Compound  Case  Functional  Remark  Result
hydroxylated m-HfO2(-111) with terminal and bridging OH coverages of 2.3 and 2.3 nm⁻²  C atom (in C4H13N2OSn; bonded to 3 H and N; one of 4 alike) of the adsorbed product of the step O-Sn(NMe2)3* + H2O → O-Sn(NMe2)2(OH)* + HNMe2 (earlier: Sn(NMe2)4 binds at O-H and loses NMe2 as HNMe2), coverage = 0.76/nm2  r2SCAN ΔSCF on r2SCAN+rVV10 geometries  not checked against measurements; the product may have lower forms  ΔBE(C 1s) relative to C bound to 3 H and N in TDMASn vapor -0.13 eV; C 1s core-level shift in the initial-state approximation, referenced to C bonded to 3 H and N in gaseous tetrakis(dimethylamino)tin 0.60 eV; final-state contribution to the C 1s core-level shift vs. C bonded to 3 H and N in gas-phase Sn(NMe2)4 -0.73 eV
SiO2 (amorphous, 4.1 surface OH per nm²)  C atom (in a molecule with no bond to the surface; bonded to H, 2 C and Hf; one of 10 alike) of intact adsorbed HfCp2Cl2, coverage = 0.69/nm2  HSE06 ΔSCF on r2SCAN+rVV10 geometries  not checked against measurements; one small patch, and a learned potential made the glass; the surface is metastable, as it has a lower form  core-level C 1s binding-energy shift (relative to C bonded to H, 2 C and Hf in gaseous HfCp2Cl2) -0.48 eV